crystal, symmetry, functional, remark, mean density of states in a window of roughly ±0.4 eV centred on E_F [states/eV per atom]
monoclinic NbSe4, "C2/c, No. 15", DFT-HSE06, doubtful: the cell's symmetry or starting geometry may have kept it from a lower structure, 0.192
hexagonal MgSi4Sr, "P6/mmm, No. 191", WC, -, 0.442